Calculated properties

- cubic diamond (C), Ir$_\text{C}$ defect, charge 0, spin 1/2, about C3v symmetry, nucleus: C with 4 C at 1.52 to 1.55 Å, 4.01 Å from the atom with the most spin, mean of 3 alike: DD-PBE0 on HSE06 geometries A$_{iso}$(¹³C) 15.9 MHz, b(¹³C) (where A∥ = a + 2b) 1.41 MHz, ∫(ρ↑ − ρ↓) dV over the atom's Voronoi cell 0.011 electrons
- 4H-SiC, Pt$_\text{i}$ defect, 4H polytype, charge +1, spin 1/2, about C1 symmetry, nucleus: C with 3 Si at 1.79 to 2.17 Å and 1 Pt at 1.93 Å, with the most spin: PBEsol on HSE06 geometries A$_{iso}$(¹³C) 62.1 MHz, b(¹³C) (where A∥ = a + 2b) 37.3 MHz, ∫(ρ↑ − ρ↓) dV over the atom's Voronoi cell 0.407 electrons